Computed values

Rb3SbS3 (P2_13); r2SCAN; r2SCAN Eg w/o SOC 3.06 eV
C8H3F2NO (P2_12_12_1); r2SCAN+rVV10; N 2p electron count per atom (filled states) 3.5; mean energy of the filled nitrogen 2p states measured from the valence band edge -2.86 eV; F 2p electron count per atom (filled states) 5.2; mean energy of the filled fluorine 2p states measured from the valence band edge -5.98 eV
Gd2Co2I (P-6m2); r2SCAN; zz component of the Gd electric-field-gradient tensor in its principal axis system 1.21 ×10²¹ V/m²; quadrupole asymmetry parameter for gadolinium 0.00; Gd quadrupolar coupling constant CQ (absolute value) 37.1 MHz; highest-frequency Gd NQR line 18.5 MHz; zz component of the I electric-field-gradient tensor in its principal axis system 14.5 ×10²¹ V/m²; quadrupole asymmetry parameter for iodine 0.00
Sc4AgS2 (Cmcm); r2SCAN; shear modulus μ 46.5 GPa; E 119 GPa; Poisson's coefficient ν 0.28; density 4.19 g/cm3; bulk modulus under hydrostatic loading 90.1 GPa; elastic anisotropy (universal index) 0.58
La3Ge2Cl (Immm); r2SCAN; reflectance dip wavelength 630 nm; reflectivity at the dip 34 %
TbErGeBr2 (P3m1); r2SCAN+rVV10 shifted to the HSE06 gap (remark: 4f levels left out); calculated offset of the absorption onset above the band gap 0.47 eV; absorption threshold for vertical transitions at α = 10 μm⁻¹ 0.95 eV; linear absorption coefficient (direct transitions, 589 nm) 31 per μm; theoretical maximum power conversion efficiency of a 0.5 μm thick solar cell from direct absorption 7.8 %
Ba6In2N (Fm-3m); r2SCAN; ε2^inter(3 eV) 6.6; ε2^inter(5 eV) 2.5
Ba2AgAl3Ge4 (P-4m2); r2SCAN; dNN(Al–Ge) 2.57 angstrom; dNN(Ag–Ge) 2.73 angstrom; dNN(Ba–Ge) 3.49 angstrom
C17H13NO2 (P2_1); r2SCAN+rVV10; energy separation between the two highest valence bands 0.00 eV
lead titanium oxide (C2/m); r2SCAN + spin-orbit coupling; hole-band spin splitting 0.00 meV; valence-band spin-splitting constant 0.00 eV Å; magnitude of the conduction-band spin splitting 0.00 meV; CB spin-splitting coefficient α 0.00 eV Å
Y(SH)2Cl (P21/m); r2SCAN+rVV10 shifted to the HSE06 gap; absorption threshold for vertical transitions at α = 1 μm⁻¹ 3.83 eV; calculated offset of the absorption onset above the band gap 0.57 eV; absorption threshold for vertical transitions at α = 10 μm⁻¹ 5.06 eV; linear absorption coefficient (direct transitions, 589 nm) 0.00 per μm; theoretical maximum power conversion efficiency of a 0.5 μm thick solar cell from direct absorption 0.4 %
La4SeS5 (Immm); r2SCAN+rVV10; elastic tensor component C11 114 GPa; elastic tensor component C12 50.6 GPa; elastic tensor component C13 44.8 GPa; elastic tensor component C22 108 GPa; elastic tensor component C23 39.7 GPa; elastic tensor component C33 103 GPa